Simulation summary

compound	space group	functional	calculated band gap Eg [eV]	expt.
MgLi2GeS4	I-4	HSE	4.08	-
Mg2PBr	I-42d	DD-r2SCANH with spin-orbit coupling	3.58	-
GeSb2Se4	R-3m	r2SCAN+rVV10	0.27	-
CaSrSi	Pnma	DD-RSH-CAM with spin-orbit coupling	0.80	-
glaserite-type MoTl2O4	P-3m1	G0W0 with spin-orbit coupling	4.76	-
LuBr3	P63/mmc	HSE	3.86	-
NaOCN	R3m	HSE	5.93	-
Q-phase NbNaO3	-	r2SCAN+rVV10	2.88	optical gap 3.52 eV (orthorhombic, powder, diffuse reflectance Tauc plot)